DFT results

Compound & Space group & System & Method & Remark & Result \\
\hline
splitting of SiH$_{3}$N(CH$_{3}$)$_{2}$* into N(CH$_{3}$)$_{2}$* and SiH$_{3}$* on the silicon-terminated (110) face of Mo$_{3}$Si already carrying 7.4 adsorbed bromine atoms per square nanometer & - & A = 1.35 nm² & optB88-vdW//rev-vdW-DF2 & the same calculation in rev-vdW-DF2 missed its lab check on clean surfaces' barriers & E$_{TS}$ − E$_{IS}$, with the adsorbed reactant as initial state 3.63 eV; energy of the activated complex relative to the reactant in the gas phase 3.07 eV \\
hydroxylated α-cristobalite SiO$_{2}$(101) with 4.9 single silanols per nm² & - & etch step (*O)2(*S)SiF + HF(g) + NH3(g) → (*O)(*S)SiF2 + *OH + NH3(g) (HF breaking the Si-O back bond, with NH3 as the proton's relay; S in place of one of the site's O neighbours), cell area 1.63 nm² & rev-vdW-DF2//r2SCAN+rVV10 & r2SCAN+rVV10 missed its lab check on barriers; a higher saddle may lie on the way; the saddle covers only a later part of the step & intrinsic activation energy (relative to the adsorbed reactant) 1.27 eV; transition-state energy relative to the separated reactants -0.38 eV \\
NiSi & Pnma, orthorhombic & random substitution of silicon by tin, 3.1 defects per 100 lattice sites, i.e. 6% of the Si sublattice & r2SCAN on PBEsol geometries & - & approx. Ni share of PDOS(E$_{F}$) 80 %; approx. Si share of PDOS(E$_{F}$) 18 %; approx. Sn share of PDOS(E$_{F}$) 2 % \\
In diffusion along the Rh(111)/O-terminated α-quartz SiO$_{2}$(0001) coincidence interface & - & 13:4 supercell match, relative rotation 13.9°, with the strain (-1.5% and -1.5%) applied to SiO$_{2}$ & GGA-PBEsol & the same calculation in r2SCAN missed its lab check; an idealized interface & ΔE$_{sub}$ of In relative to the most stable In state there 0.24 eV; substitutional indium–rhodium vacancy pair energy relative to the most stable indium state there 0.00 eV \\
HfZrO$_{4}$ & Pc, monoclinic & Si$_{Hf}$–V$_{Hf}$ pair, polar orthorhombic phase, Hf and Zr in alternate (001) planes, charge -4, C1 symmetry, atom: the defect's Si, with 4 O and 1 Zr as neighbours & r²SCAN & - & highest single-atom vibrational wavenumber with all other atoms frozen 760 cm⁻¹; Einstein wavenumber along the intermediate principal axis (all other atoms fixed) 604 cm⁻¹; single-atom vibrational frequency in the softest direction with all other atoms frozen 495 cm⁻¹ \\
gas-phase dissociative electron attachment e⁻ + Sc(NEtMe)2(OH) → Sc(NEtMe)(OH) + NEtMe⁻ & - & - & B2GP-PLYP-D3(BJ)//ωB97X-D3(BJ) & not checked against measurements & thermodynamic threshold energy at 0 K 3.21 eV \\
the reaction CH2CHCH(CH2)O* + O* → CH2CCH(CH2)O* + OH* on Rh(100) & - & - & RPBE//rev-vdW-DF2 & not checked against measurements & reaction energy with each species adsorbed separately 0.16 eV \\
non-crystalline Ga$_{2}$O$_{3}$ & - & O atom (neighbours Ga at 1.85 Å (which has 4 O), Ga at 1.88 Å (4 O), Ga at 1.88 Å (2 O); 2.6 Å from the defect) at an O vacancy holding one H (charge 0; as H on metal; the missing O was bonded to 3 Ga; nearest metals Ga at 1.9 Å, Ga at 2.2 Å, Ga at 2.3 Å, Ga at 3.0 Å and Ga at 3.5 Å) & LAK on r2SCAN geometries & not checked against measurements; a learned potential made the glass; this form is never the stable one in HSE06 & oxygen-17 isotropic hyperfine coupling (HFC) -82.0 MHz; smallest-magnitude ¹⁷O A-tensor principal component -72.0 MHz; principal ¹⁷O HFCC (middle in magnitude) -73.0 MHz; ¹⁷O hyperfine coupling A$_{zz}$ (largest-magnitude principal value) -102 MHz \\
Cl substituting for Si at the metastable form of the coincidence interface of Si-terminated NiSi2(111) with N-terminated TiN(111) & - & one solute atom per 0.88 nm², matched at 7:12 surface cells, rotated by 10.9°, TiN strained by -2.8% and -2.8% & r²SCAN & not checked against measurements; an idealized interface, with no sites tried inside the TiN; the clean interface may be only metastable; the conductor would break within itself first; the fracture surfaces are metastable & substitutional-solute segregation energy to the NiSi$_{2}$ fracture surface from bulk NiSi$_{2}$ (negative for favorable segregation) -4.99 eV \\
Zn2SnO4 (P4122) with Ti on 3.12% of the Zn sites (7.7×10²⁰ cm⁻³) & - & periodic array of neutral dopants, site beside 6 O, at the undoped r2SCAN lattice & r²SCAN & the same calculation in HSE06 missed its lab check & change in the electron optical mass on including SOC (rigid bands of the undoped host filled with as many electrons) 0.0 % \\
the aqueous cleavage of the Si-Br bond of Si(SiH3)3-Br (a cluster model of silicon after a halogen's etch) by F⁻ & - & 4 further explicit waters, etchant at 1 mol/L, associative path & ωB97M-V/C-PCM//B3LYP-D4 & this method missed its lab check; no saddle was found, so a constrained structure stands in for it & relative Gibbs energy of TS1 (Si-F formation, 25 °C, separated reactants taken as zero) 32.9 kJ mol⁻¹; Gibbs free energy change ΔG on going from the separated reactants to the second TS (Si–Br scission) at 25 °C -50.6 kJ mol⁻¹ \\
gas-phase insertion Pt(CH3)3Cp + SiF2 → Pt(SiF2CH3)(CH3)2Cp & - & - & ωB97M-V//ωB97X-D3(BJ) & spin-contaminated & κ$_{Eckart}$ (highest TS, 100 °C) 1; κ$_{Eckart}$ (highest TS, 200 °C) 1; κ$_{Eckart}$ (highest TS, 300 °C) 1; κ$_{Eckart}$ (highest TS, 400 °C) 1 \\
CF$_{2}$ adsorbate on a (111) diamond face whose top carbon atoms each carry one hydrogen atom & - & coverage 1.14 × 10¹⁴ cm⁻², molecular state & r2SCAN+rVV10 & - & distortion energy of the surface on adsorption 0.00 eV; adsorbate distortion energy 0.00 eV; interaction energy of the deformed adsorbate and surface -0.17 eV; ΔE$_{c}$,nl on adsorption (nonlocal dispersion term) -0.12 eV; change in zero-point energy upon adsorption 0.01 eV; largest harmonic wavenumber of the adsorbed species 1186 cm⁻¹ \\
4H-SiC & P63mc & Ca on C's site, 4H polytype, hexagonal (h) C site, charge +3, 1 unpaired electron, Ca relaxed off the site & GGA-PBEsol & rough, as its electronic state depends on the k-points & smallest eigenvalue of the on-site force-constant matrix of Ca 4.6 eV/Å²; intermediate principal value of the onsite force-constant tensor Φ$_{ii}$ of the calcium atom 13.1 eV/Å²; on-site IFC of Ca (stiffest axis) 20.9 eV/Å² \\
an intermediate of the gas-phase ligand exchange CoCl2 + Zn(C2H5)2 → Co(C2H5)Cl + Zn(C2H5)Cl & - & quartet, with both the old and the new bonds & PW6B95-D3(BJ)//ωB97X-D3(BJ) & not checked against measurements & H(298 K) − ΣH(free reactants, 298 K) -91.0 kJ mol⁻¹ \\
Cd-doped 3C-SiC (F-43m, 7.6×10²⁰ cm⁻³, 1.56% of Si sites substituted) & - & neutral dopants on a regular lattice, r2SCAN cell of the dopant-free crystal, SOC off & TASK on r2SCAN geometries & not checked against measurements & magnetic moment per dopant atom 2 μB; local magnetization on Cd 0.20 μB; magnetic moment μ$_{NN}$ on the neighbors of Cd 0.71 μB \\